Calculated properties

| Formula | Symmetry | System | Theory | Remark | ⁵⁹Co nuclear quadrupole coupling constant [MHz] |
|---|---|---|---|---|---|
| HZO (HfZrO4) | #7 | Co(Hf), polar orthorhombic phase, Hf and Zr in alternate (001) planes, charge -2, spin 3/2, about C1 symmetry, nucleus: Co with 6 O at 2.08 to 2.28 Å, part of the defect and with the most spin | PBEsol on HSE06 geometries | not checked against measurements | -72.6 |
| α-alumina | #167 | Co(i), charge +1, spin 1, about S6 symmetry, nucleus: Co with 6 O at 2.05 Å and 2 Al at 2.18 Å, part of the defect and with the most spin | PBEsol on HSE06 geometries | not checked against measurements | 4.08 |